First-principles data

Task: estimate the r2SCAN result for RaCa₇Nb₈O₂₄(O₂)₄ [P1].
Answer: bulk elastic modulus 95 GPa

Task: estimate the r2SCAN+U+rVV10 result for In₂MoO₆ [P4₂/mnm].
Answer: formation energy per atom -1.87 eV/atom

Task: estimate the r2SCAN+rVV10 result for a (100) slab of Cs₂TaNiTe₄ [C2/c] (remark: perhaps lowered by a distortion).
Answer: γ_surf 0.18 J m⁻²

Q: What does RPBE give for the (110) surface of TaNb3 [Fm-3m]?
A: The H adsorption energy (RPBE) is -0.84 eV, the ΔE_OH* (RPBE) is -1.564 eV and the DFT-RPBE adsorption energy of atomic hydrogen minus that of OH is 0.73 eV.

Task: estimate the G₀W₀@r2SCAN (with r2SCAN's spin-orbit coupling added) result for Hg₃In₂S₆ [R3].
Answer: calculated min. direct gap (G0W0, incl. SOC) 1.60 eV and calculated ΔE_g (direct minus fundamental, SOC-corrected G0W0) 0.00 eV

Task: estimate the r2SCAN+rVV10 result for a (10-10) slab of scandium oxysulphide (Sc₂O₂S) [P6₃/mmc].
Answer: valence band maximum below the vacuum level 6.01 eV

Q: What does HSE06, as a correction to r2SCAN+rVV10 give for the (010) surface of NaTbCdTe3 [Cmcm] (remark: 4f levels left out)?
A: The IP_HSE06 is 4.60 eV and the HSE06 electron affinity is 2.54 eV.

Task: estimate the r2SCAN result for Rb3CuO2 [P21/c].
Answer: mass density 4.12 g cm⁻³, decomposition energy ΔE_d (compound minus competing phases) -77 meV atom⁻¹ and atomization energy per atom 3.11 eV/atom

Task: estimate the r2SCAN result for Sr₃Ni₂Ga₃ [Cmcm].
Answer: mass density 5.18 g cm⁻³, decomposition energy ΔE_d (compound minus competing phases) 74 meV atom⁻¹, atomization energy per atom 3.26 eV/atom and total DOS at the Fermi energy 0.51 per eV per atom

Task: estimate the HSE06 result for ZnBe₂Te₃ [Cc].
Answer: calculated lowest direct bandgap 3.15 eV

Q: What does r2SCAN+rVV10 give for Na₂Sr₆Ni [Fm-3m]?
A: The mass density is 2.52 g cm⁻³, the decomposition energy ΔE_d (compound minus competing phases) is 37 meV atom⁻¹, the atomization energy per atom is 2.06 eV/atom and the total DOS at the Fermi energy is 0.67 per eV per atom.

Q: What does r2SCAN give for Co₅Ni₄ [I4/mmm]?
A: The V/N is 10.6 A^3/atom.

Task: estimate the LDA result for TaRu₅ [P-62m].
Answer: V/N 13.7 A^3/atom

Task: estimate the r2SCAN+U result for Ti2Si2O7 [C2/m].
Answer: formation energy per atom -3.15 eV/atom

Task: estimate the r2SCAN result for lithium nickel orthosilicate (Li₂NiSiO₄) [Pmn2₁].
Answer: V/N 9.9 A^3/atom

Task: estimate the r2SCAN result for CuNb₄Te₂Se₆ [P6₃mc].
Answer: V/N 23.9 A^3/atom